WMoS3Se in Cm, sheet, 2 layers | PBE+rVV10L | theoretical min. direct gap: 1.355 eV
Ir$_4$SiGe$_3$ in R3, Ni$_{\mathrm{Si}}$, substitution level 1/4 | PBEsol | lattice parameter a: 6.810 angstrom | unit-cell parameter c: 8.406 angstrom | average of the 13 shortest interatomic distances from the doping site: 2.788 angstrom | change in average atomic volume: -0.144 %
LaRuSi3 in I4mm, (100) surface, 4.3 Å film | PBE | average nearest-neighbor distance: 2.543 angstrom | film thickness measured between the outermost atomic centers: 2.323 angstrom | shortest interatomic contact: 2.383 angstrom
TlLiGe in P6$_3$mc, Sn$_{\mathrm{Tl}}$, 12.5% Sn doping | PBEsol | D(E) averaged from about 0.4 eV below to about 0.4 eV above E$_F$: 0.251 states/eV per atom
Mo$_3$WTe$_8$ in P-6m2, Al$_{\mathrm{Mo}}$ (site 2 of 2), substitution level 1/9 | rev-vdW-DF2 | lattice parameter a: 3.549 angstrom | unit-cell parameter c: 28.20 angstrom | average of the 6 shortest interatomic distances from the doping site: 2.806 angstrom | change in average atomic volume: 0.883 %
rhombohedral aluminum trifluoride, Al$_{\mathrm{i}}^{×}$, 32-site supercell | PBE | total magnetic moment per cell: 1 μ_B | largest on-site spin moment: 0.121 μ_B
In$_4$PAsSb$_2$ in R3m, In$_{\mathrm{Sb}}^{×}$ (site 1 of 2), 32-site supercell | PBEsol | theoretical occupied-unoccupied gap: 0.000 eV
Ni$_{20}$B$_6$Sn$_3$ in Fm-3m, V$_{\mathrm{B}}^{×}$, 29-atom host supercell, chemical potentials taken from the elemental phases | MACE-MPA-0 (machine-learned potential) | formation enthalpy: 1.82 eV
ZnHgCd$_3$Te$_5$ in Cm, (010) facet, film 9.1 angstroms in thickness | PBEsol | VBM depth below vacuum: 5.18 eV
R8 Ge in R-3, As substituting for Ge (site 2 of 2), 1 in 32 | PBE (remark: doubtful: it includes the strain energy of another functional's geometry) | substitutional energy: 0.14 eV
FeB-type hafnium monosilicide, (100) facet, film 10.2 angstroms in thickness | PBEsol | work function Φ: 2.85 eV
AuSn2 in Fm-3m, (111) surface, 15.4 Å film | PBEsol (remark: doubtful) | D(E) averaged from about 0.2 eV below to about 0.2 eV above E$_F$: 0.547 states/eV per atom
BiSnSbTe$_4$ in R3m, isolated sheet, 2 ML | PBE0 | theoretical band gap: 1.25 eV
titanium monosilicide in Cmmm, (100) facet, film 3.6 angstroms in thickness | LDA (remark: doubtful) | D(E) averaged from about 0.2 eV below to about 0.2 eV above E$_F$: 1.052 states/eV per atom
Hf$_2$Te$_3$S$_3$ in Pm | r²SCAN+D3(BJ)-ATM | D(E) averaged from about 0.2 eV below to about 0.2 eV above E$_F$: 0.153 states/eV per atom
MoWNbSi$_6$ in I4mm, Mo$_{\mathrm{W}}^{×}$, 36-site supercell | PBE | D(E) averaged from about 0.4 eV below to about 0.4 eV above E$_F$: 0.228 states/eV per atom